First-principles data

| formula | system | method | remark | chemisorption or physisorption energy (negative if bound) [eV] | ΔΔE_ads vs. clean surface (positive = weaker binding) [eV] |
|---|---|---|---|---|---|
| Al(N(CH3)2)3 adsorbed on Al-terminated RuAl(100) precovered with 3.1 N(CH3)2 per nm² | 1.61 nm² cell | r2SCAN+rVV10//rev-vdW-DF2 | the same calculation in rev-vdW-DF2 missed its lab check on clean surfaces; the layer rearranges into a higher form than its reference, and a lower one may exist; the search may have missed a lower arrangement of the layer | -2.63 | 0.49 |